DFT results

HSE06 + transition-state theory with a kT/h prefactor run on O vacancy in the interfacial region between Al2O3 and the As-terminated In0.5Ga0.5As(001) substrate, 1.8 Å into the amorphous Al2O3 from interface 1, the upper As-terminated (001) face of In0.5Ga0.5As against Al2O3, total charge +1, reaction: H in the O vacancy → the vacancy + H on a nearby anion (remark: one path at one site in one model; an end point may not be fully relaxed; may include a change elsewhere in the stack; more than one step, with one saddle converged; not checked against measurements) finished: log10 of the zero-point-corrected forward rate per second (at 125 °C) = -1.8, log10 of the zero-point-corrected forward rate per second (at 400 °C) = 4.4
r²SCAN+rVV10 + transition-state theory with a kT/h prefactor run on two-Si-backed N dangling-bond trap near Si3N4 on polar-face Al0.25Ga0.75N, 2.4 Å into the amorphous Si3N4 from interface 2, the N face, (000-1), of Al0.25Ga0.75N against Si3N4, total charge 0, reaction: N• + H2 → N-H + H (remark: one path at one site in one model; an end point may not be fully relaxed; not checked against measurements) finished: log10 of the zero-point-corrected forward rate per second (at 125 °C) = 3.0, log10 of the zero-point-corrected forward rate per second (at 400 °C) = 7.3
HSE06 + transition-state theory with a kT/h prefactor run on SiO2 on a Si(001) substrate (model #2), Si dangling bond (backed by three Si, a centre of the Pb family) near the interface, 1.2 Å into the Si from interface 2, total charge 0, reaction: Si-H + H′2 → Si-H′ + HH′ (remark: one path at one site in one model; the reactants have a lower arrangement; this method missed its lab check) finished: log10 of the zero-point-corrected forward rate per second (at 125 °C) = -16.7, log10 of the zero-point-corrected forward rate per second (at 400 °C) = -4.4
r²SCAN + transition-state theory with a kT/h prefactor run on dangling bond on a silicon atom with two Si and one O nearest neighbors, in the vicinity of the Al2O3/Si(001) interface, 0.6 Å into the Si from interface 1, the upper (001) face of Si against Al2O3, total charge 0, reaction: Si-H + HF → Si-F + H2 (remark: one path at one site in one model; not checked against measurements) finished: log10 of the zero-point-corrected forward rate per second (at 125 °C) = -6.6, log10 of the zero-point-corrected forward rate per second (at 400 °C) = 1.6, log10 of the zero-point-corrected reverse rate per second (at 125 °C) = -5.2, log10 of the zero-point-corrected reverse rate per second (at 400 °C) = 2.4